Formula	Space group	System	measured	Functional	Remark	Surface energy γ [J m⁻²]
(110)-oriented ordered Mg0.6Zn0.4O surface	I4/mmm, #139	8.5 Å film	-	rigid-ion Morse (force field)	-	1.06
HfVN2	P-6m2	(11-20) surface, 3.6 Å film	-	LDA	doubtful: it includes the strain energy of another functional's geometry	2.03
(0001)-oriented β-Si3N4 surface	-	5.8 Å film	Si3N4 (phase not stated): mean surface energy = 1.8 J/m² (clean powder surface)	PBE	doubtful: it includes the strain energy of another functional's geometry	2.59
(100)-oriented PtCuAl4 surface	I422, #97	9.1 Å film	-	PET-MAD-S 1.6 (machine-learned potential)	-	1.59
(110)-oriented chalcopyrite CuAlS2 surface	I-42d, #122	5.7 Å film	-	PBE	-	0.46
TiO2	Pnma	(001) surface, 13.5 Å film	TiO2 (rutile, P42/mnm): mean surface energy = 2.2 J/m² (surface enthalpy)	r²SCAN	-	0.86
(0001)-oriented LiIn2 surface	P-3m1, #164	14.4 Å film	-	PBE+D3(BJ)	doubtful: it includes the strain energy of another functional's geometry	0.82
(010)-oriented ordered Ge0.5Sn0.5O2 surface	Cmmm, #65	9.8 Å film	-	CHGNet 0.3.0+D3(BJ) (machine-learned potential)	-	1.20
(100)-oriented Sc3CoC4 surface	Immm, #71	6.8 Å film	-	PBEsol	-	2.38
(11-20)-oriented TaSi3C4 surface	P3m1, #156	6.3 Å film	-	PBE	doubtful: it includes the strain energy of another functional's geometry	2.13
(010)-oriented ordered W0.5Mo0.5 surface	Cmmm, #65	8.9 Å film	-	LDA	doubtful: it includes the strain energy of another functional's geometry	3.42
(110)-oriented Ni surface	-	14.7 Å film	Ni (Fm-3m): mean surface energy = 1.94 J/m² (at melting point, in vacuum, zero creep)	EAM (force field)	-	1.72
(001)-oriented TiB surface	Pnma, #62	4.6 Å film	-	LDA	doubtful: it includes the strain energy of another functional's geometry	3.57
(10-10)-oriented NiFe surface	R-3m, #166	4.3 Å film	-	EAM (force field)	-	1.79
(001)-oriented CdBiS2Cl surface	Pnma, #62	18.8 Å film	-	PBEsol	-	0.47
(110)-oriented chalcopyrite MgSiAs2 surface	-	10.5 Å film	-	r²SCAN+rVV10	doubtful: it includes the strain energy of another functional's geometry	0.86
(11-20)-oriented Al3PAsSb surface	P3m1, #156	6.2 Å film	-	MACE-MPA-0 (machine-learned potential)	-	0.55
(100)-oriented BaCuSbF surface	P4/nmm, #129	9.0 Å film	-	PBEsol+D3(BJ)	doubtful: it includes the strain energy of another functional's geometry	1.02
(10-10)-oriented ZrN surface	P63/mmc, #194	8.3 Å film	-	PBE	-	1.53
In4GaP3As2	R3m	(11-20) surface, 6.2 Å film	-	MACE-MPA-0 (machine-learned potential)	-	0.51
(010)-oriented SiO2 surface	Cc, #9	4.4 Å film	SiO2 (amorphous): mean surface energy = 0.27 J/m² (surface enthalpy)	Vashishta (force field)	-	0.34
CaMnO3	Pnma	(100) surface, 7.9 Å film	-	SevenNet-l3i5 (machine-learned potential)	not the ground state	0.93
NiCu	C2/m	(100) surface, 12.1 Å film	-	PBEsol	-	1.99
rock-salt TiN	Fm-3m	(001) surface, 10.5 Å film	-	PBEsol	-	1.48
NbMo	I41/amd	(110) surface, 9.0 Å film	-	PET-OMat-S (machine-learned potential)	-	2.42
AlBP2	C2/m	(100) surface, 17.7 Å film	-	PBEsol	-	0.78
AlN	F-43m	(110) surface, 10.9 Å film	-	WC	-	2.43
(001)-oriented NiCoB2 surface	P21/m, #11	16.0 Å film	-	r²SCAN	-	2.41
(010)-oriented RuWO5 surface	Amm2, #38	7.8 Å film	-	PBEsol	-	0.76
ZrTi4N5	C2/m	(100) surface, 4.4 Å film	-	PET-MAD-S 1.6 (machine-learned potential)	-	2.97
(100)-oriented NbTi surface	Cmmm, #65	4.8 Å film	-	LDA	doubtful: it includes the strain energy of another functional's geometry	2.34
KZnBi	P4/nmm	(100) surface, 11.8 Å film	-	MACE-MPA-0 (machine-learned potential)	-	0.27